Computed values

1. Mo(100) + 5.1 F/nm² (adsorbed on the bare surface), removal of one surface atom as Mo(g), cell area 0.79 nm²: r2SCAN+rVV10 (remark: not checked against measurements; an upper bound; r2SCAN+rVV10's magnetism here may be an artefact) removal energy at the easiest site found, with any ligands taken from the surface 6.26 eV